hybrid DFT (HSE06) gives MgZn2WO6 [R3] a theoretical least direct gap of 4.51 eV and a theoretical band gap with spin-orbit coupling of 4.12 eV. In the lab, YScO3 (Pnma) shows a density of 4.931 g/cm³ (perovskite, from unit-cell volume). In the lab, YScO3 (amorphous) shows a band gap of 6.0 eV (film). hybrid DFT (HSE06) gives YScO3 (yttrium orthoscandate) [Pnma, #62] a theoretical least direct gap of 6.37 eV, a theoretical band gap with spin-orbit coupling of 6.37 eV, a density of 4.95 g/cm³ and an energy above competing phases of 30 meV/atom.